| Crystal | Space group | System | Method | Bader charge on Sb [e] | Magnetic moment on the Sb atom [Bohr magnetons] | Closest Sb-C contact [angstrom] |
|---|---|---|---|---|---|---|
| titanium carbide | #225 | Sb_Ti | r2SCAN meta-GGA | 2.02 | 0 | 2.21 |